Simulation summary

hybrid DFT (HSE06) predicts that the point defect Sc_Y (q = 0) (site 2 of 2) in InSc₃Y₂N₆ (Pmm2, #25) (24-atom cell, from the pure elements) (remark: doubtful: it includes the strain energy of another functional's geometry) has a ΔE_f of -0.44 eV. DFT (LDA) gives AlInSc(112̄0) (P6̄m2, #187) (9.3 Å film) (remark: doubtful: it includes the strain energy of another functional's geometry) a specific surface energy of 1.15 J m⁻². DFT (r2SCAN) gives the point defect V_Ir (q = 0) (site 2 of 2) in Ir (C2/m, #12) (27-atom cell, from the pure elements) a ΔE_f of 1.57 eV. DFT (r2SCAN) predicts that SnTaSe₂(112̄0) (P6̄m2, #187) (10.2 Å film) has a work function φ of 4.22 eV. HSE06+D3(BJ) predicts that a sheet of PbCdBr2I2 (C2/m) (2 layers) has a calculated E_g^dir of 3.735 eV. optB88-vdW predicts that Nb₆Pd₃S₁₆Br₂ (P1, #1) (middle pair) has an average DOS within approximately ±0.4 eV of the Fermi level of 0.230 states/eV per atom. PET-OMAD-S (machine-learned potential) predicts that the point defect Neᵢ (q = 0) in Y₈SiAs₄S₃ (R3̄m, #166) (32-atom cell, from the pure elements) has a ΔE_f of 3.31 eV. hybrid DFT (HSE06) gives AlIrMo(001) (Imma, #74) (11.2 Å film) a work function φ of 5.06 eV. DFT (r2SCAN) predicts that the point defect Sb_Se (next to 3 Cd and 1 Mg) in ZnCd₆MgSe₈ (I4̄m2, #119) (1 in 16) (remark: doubtful) has a total spin moment m_s of the cell of 1 μ_B and a maximum site-projected spin moment of 0.328 μ_B. DFT-PBEsol gives Mg substituting for In in Sc3Ni8In (R3m) (1 in 4) an average DOS within approximately ±0.4 eV of the Fermi level of 0.828 states/eV per atom. PET-MAD-S 1.6+D3(BJ) (machine-learned potential) predicts that SnAgFrF₆ (P312, #149) has an elastic modulus C11 of 39.36 GPa, an elastic modulus C12 of 39.05 GPa, an elastic modulus C13 of 22.58 GPa, an elastic modulus C33 of 27.34 GPa and an elastic modulus C44 of 9.79 GPa. DFT (r2SCAN) gives the (10-10) surface of SrHgO2 (R-3m) (11.0 Å film) a specific surface energy of 1.07 J m⁻². DFT (r2SCAN) gives InMn₄Zr (F4̄3m, #216) a length of lattice vector a of 7.471 Å. DFT (r2SCAN) gives the point defect V_C (q = 0) (site 5 of 5) in Si₇C₅ (Pm, #6) (24-atom cell) an average DOS within approximately ±0.4 eV of the Fermi level of 0.177 states/eV per atom. PET-MAD-S 1.6 (machine-learned potential) predicts that Zn₄Pd₅Ta(110) (P4/mmm, #123) (6.0 Å film) has a specific surface energy of 1.61 J m⁻². MACE-MPA-0 (machine-learned potential) predicts that In₂ZnPd₄Sc (Immm, #71) (remark: doubtful: it relaxed to a cell whose proportions differ from the given one's by over 8%) has a bulk modulus of 108 GPa.